{"formula": "IrLi", "sg": "P6̄m2", "xc": "DFT (r2SCAN)", "crystallographic density Dx [g/cm^3]": 12.48, "decomposition energy ΔEd (compound minus competing phases) [meV atom⁻¹]": 24, "atomisation energy per atom [eV per atom]": 4.61, "N(EF) [per eV per atom]": 0.54}
{"formula": "Ga₄Y₄O₁₁", "sg": "P1", "xc": "DFT (r2SCAN)", "crystallographic density Dx [g/cm^3]": 6.06, "decomposition energy ΔEd (compound minus competing phases) [meV atom⁻¹]": 144, "atomisation energy per atom [eV per atom]": 5.96}
{"formula": "Ca3Si2O7", "sg": "P21/c", "measured": "density = 3 g/cm³ (rankinite, calculated from X-ray cell)", "xc": "DFT (r2SCAN)", "crystallographic density Dx [g/cm^3]": 2.98, "decomposition energy ΔEd (compound minus competing phases) [meV atom⁻¹]": 5, "atomisation energy per atom [eV per atom]": 6.26}
{"formula": "NiLi₂O₂F", "sg": "C2/m", "xc": "r2SCAN+U", "crystallographic density Dx [g/cm^3]": 4.14, "decomposition energy ΔEd (compound minus competing phases) [meV atom⁻¹]": 7}
{"formula": "Ba₆YMnB₆O₁₈", "sg": "P1̄", "xc": "r2SCAN+U", "crystallographic density Dx [g/cm^3]": 4.94, "decomposition energy ΔEd (compound minus competing phases) [meV atom⁻¹]": -7}
{"formula": "AlTcHf₂", "sg": "Fm3̄m", "xc": "DFT (r2SCAN)", "crystallographic density Dx [g/cm^3]": 11.13, "decomposition energy ΔEd (compound minus competing phases) [meV atom⁻¹]": 101, "atomisation energy per atom [eV per atom]": 6.09, "N(EF) [per eV per atom]": 0.38}
{"formula": "RhV₂C", "sg": "P6₃/mmc", "xc": "DFT (r2SCAN)", "crystallographic density Dx [g/cm^3]": 7.92, "decomposition energy ΔEd (compound minus competing phases) [meV atom⁻¹]": 14, "atomisation energy per atom [eV per atom]": 6.15, "N(EF) [per eV per atom]": 0.77}
{"formula": "Ge2Te3", "sg": "C2", "xc": "DFT (r2SCAN)", "crystallographic density Dx [g/cm^3]": 4.87, "decomposition energy ΔEd (compound minus competing phases) [meV atom⁻¹]": 4, "atomisation energy per atom [eV per atom]": 2.97}
{"formula": "Hf₄MgN₅", "sg": "I4/m", "xc": "DFT (r2SCAN)", "crystallographic density Dx [g/cm^3]": 11.84, "decomposition energy ΔEd (compound minus competing phases) [meV atom⁻¹]": 17, "atomisation energy per atom [eV per atom]": 6.94, "N(EF) [per eV per atom]": 0.19}
{"formula": "SrO₃", "sg": "Aea2", "xc": "rev-vdW-DF2", "crystallographic density Dx [g/cm^3]": 3.93, "decomposition energy ΔEd (compound minus competing phases) [meV atom⁻¹]": 48}
{"formula": "Y4CBi2", "sg": "I4/mmm", "xc": "r2SCAN+rVV10", "crystallographic density Dx [g/cm^3]": 7.07, "decomposition energy ΔEd (compound minus competing phases) [meV atom⁻¹]": 6, "atomisation energy per atom [eV per atom]": 5.15, "N(EF) [per eV per atom]": 0.75}
{"formula": "BaCa2Sb2", "sg": "P-3m1", "xc": "r2SCAN+rVV10", "crystallographic density Dx [g/cm^3]": 3.98, "decomposition energy ΔEd (compound minus competing phases) [meV atom⁻¹]": -34, "atomisation energy per atom [eV per atom]": 3.73}
{"formula": "Pb2ScSbO6", "sg": "C2/c", "xc": "DFT (r2SCAN)", "crystallographic density Dx [g/cm^3]": 8.42, "decomposition energy ΔEd (compound minus competing phases) [meV atom⁻¹]": 22, "atomisation energy per atom [eV per atom]": 4.98}
{"formula": "Sn₄AgSe₅", "sg": "I4/m", "xc": "r2SCAN+rVV10", "crystallographic density Dx [g/cm^3]": 6.46, "decomposition energy ΔEd (compound minus competing phases) [meV atom⁻¹]": 35, "atomisation energy per atom [eV per atom]": 3.45, "N(EF) [per eV per atom]": 0.29}
{"formula": "Ho₂SCl₂", "sg": "R3̄m", "xc": "vdW-DF3-opt2", "crystallographic density Dx [g/cm^3]": 6.25, "decomposition energy ΔEd (compound minus competing phases) [meV atom⁻¹]": -24, "N(EF) [per eV per atom]": 0.33}
{"formula": "Sc4CoNi2", "sg": "I4/mmm", "case": "no spin", "xc": "DFT (r2SCAN)", "crystallographic density Dx [g/cm^3]": 5.00, "atomisation energy per atom [eV per atom]": 4.62, "N(EF) [per eV per atom]": 0.785}
{"formula": "Sc2GaTe", "sg": "Cmcm", "xc": "DFT (r2SCAN)", "crystallographic density Dx [g/cm^3]": 5.28, "decomposition energy ΔEd (compound minus competing phases) [meV atom⁻¹]": 3, "atomisation energy per atom [eV per atom]": 4.31, "N(EF) [per eV per atom]": 0.69}
{"formula": "Li₃SbO₄", "sg": "P2/c", "xc": "r2SCAN+rVV10", "crystallographic density Dx [g/cm^3]": 4.61, "decomposition energy ΔEd (compound minus competing phases) [meV atom⁻¹]": -47, "atomisation energy per atom [eV per atom]": 4.45}
{"formula": "Ga₂SeS", "sg": "P3̄m1", "xc": "r2SCAN+rVV10", "crystallographic density Dx [g/cm^3]": 4.51, "decomposition energy ΔEd (compound minus competing phases) [meV atom⁻¹]": 11, "atomisation energy per atom [eV per atom]": 3.67}
{"formula": "ScCuBaS₃", "sg": "Cmcm", "xc": "DFT (r2SCAN)", "crystallographic density Dx [g/cm^3]": 4.43, "decomposition energy ΔEd (compound minus competing phases) [meV atom⁻¹]": -67, "atomisation energy per atom [eV per atom]": 5.03}
{"formula": "Cd₂Na", "sg": "P6/mmm", "xc": "r2SCAN+rVV10", "crystallographic density Dx [g/cm^3]": 5.93, "decomposition energy ΔEd (compound minus competing phases) [meV atom⁻¹]": 23, "atomisation energy per atom [eV per atom]": 1.36, "N(EF) [per eV per atom]": 0.35}
{"formula": "Al₁₆Co₃Sc₄", "sg": "P4/mmm", "xc": "DFT (r2SCAN)", "crystallographic density Dx [g/cm^3]": 3.52, "decomposition energy ΔEd (compound minus competing phases) [meV atom⁻¹]": 32, "atomisation energy per atom [eV per atom]": 4.29, "N(EF) [per eV per atom]": 0.24}
{"formula": "Bi₂Sb₂S₃", "sg": "R3̄m", "xc": "optB86b-vdW", "crystallographic density Dx [g/cm^3]": 6.56, "decomposition energy ΔEd (compound minus competing phases) [meV atom⁻¹]": 24, "N(EF) [per eV per atom]": 0.03}
{"formula": "ZnCuAgSiTe₄", "sg": "I4̄", "xc": "DFT (r2SCAN)", "crystallographic density Dx [g/cm^3]": 5.71, "decomposition energy ΔEd (compound minus competing phases) [meV atom⁻¹]": 25, "atomisation energy per atom [eV per atom]": 2.96}
{"formula": "Bi₃Pt₂Ca₃", "sg": "Cmcm", "xc": "r2SCAN+rVV10", "crystallographic density Dx [g/cm^3]": 9.16, "decomposition energy ΔEd (compound minus competing phases) [meV atom⁻¹]": 36, "atomisation energy per atom [eV per atom]": 4.16, "N(EF) [per eV per atom]": 0.31}
{"formula": "Zr2SiN", "sg": "P63/mmc", "xc": "DFT (r2SCAN)", "crystallographic density Dx [g/cm^3]": 6.03, "decomposition energy ΔEd (compound minus competing phases) [meV atom⁻¹]": 228, "atomisation energy per atom [eV per atom]": 6.45, "N(EF) [per eV per atom]": 0.39}
{"formula": "Fe₄NiLi₃O₈", "sg": "C2/m", "xc": "r2SCAN+U", "crystallographic density Dx [g/cm^3]": 4.87, "decomposition energy ΔEd (compound minus competing phases) [meV atom⁻¹]": 38}
{"formula": "Nd₂S₃O₁₂", "sg": "C2/c", "measured": "density = 4.07 g/cm³ (monoclinic, single crystal, X-ray density, X-ray diffraction)", "xc": "hybrid DFT (HSE06)", "crystallographic density Dx [g/cm^3]": 3.97, "decomposition energy ΔEd (compound minus competing phases) [meV atom⁻¹]": -261}
{"formula": "CaPdIn4", "sg": "Cmcm", "xc": "r2SCAN+rVV10", "crystallographic density Dx [g/cm^3]": 7.22, "decomposition energy ΔEd (compound minus competing phases) [meV atom⁻¹]": 10, "atomisation energy per atom [eV per atom]": 3.41, "N(EF) [per eV per atom]": 0.31}
{"formula": "In₂Hf₆N", "sg": "Fm3̄m", "xc": "DFT (r2SCAN)", "crystallographic density Dx [g/cm^3]": 12.49, "decomposition energy ΔEd (compound minus competing phases) [meV atom⁻¹]": 72, "atomisation energy per atom [eV per atom]": 5.91, "N(EF) [per eV per atom]": 0.84}
{"formula": "Al₂Ga₂La", "sg": "I4/mmm", "xc": "DFT (r2SCAN)", "crystallographic density Dx [g/cm^3]": 5.44, "decomposition energy ΔEd (compound minus competing phases) [meV atom⁻¹]": -17, "atomisation energy per atom [eV per atom]": 3.91, "N(EF) [per eV per atom]": 0.45}
{"formula": "scheelite-type MoEuO₄", "xc": "r2SCAN+U", "crystallographic density Dx [g/cm^3]": 6.28, "decomposition energy ΔEd (compound minus competing phases) [meV atom⁻¹]": -62, "N(EF) [per eV per atom]": 0.52}